r2SCAN gives an O atom (bonded to 2 In, 1 Ga and 1 Zn; 3.09 Å from the defect) at an O vacancy holding one H (charge +1; as H on metal; the missing O was bonded to 1 In, 1 Ga and 1 Zn; nearest metals Ga at 2.0 Å, Zn at 2.0 Å, In at 2.5 Å, Zn at 3.2 Å and In at 3.4 Å) in amorphous InGaZnO4 (remark: not checked against measurements; a learned potential made the glass; without the cell's charged background, about 0.2 eV higher per unit of positive charge; with the core hole its sign may differ) an initial-state O 1s binding-energy shift (relative to its element's mean in the defect-free film) of 0.31 eV and an initial-state O 1s binding-energy shift (relative to the same atom without the defect) of 0.12 eV.